Calculations on wurtzite-structure GaN with 4.17% of its cation sites occupied by Fe (zero stress, one Ga46Fe2N48 special quasirandom structure (SQS)) with DFT-r2SCAN (remark: the same calculation in r2SCAN+rVV10 missed its lab check) yield an in-plane optical dielectric constant (perpendicular to c) of 5.56 and an optical dielectric constant along the c-axis of 5.73.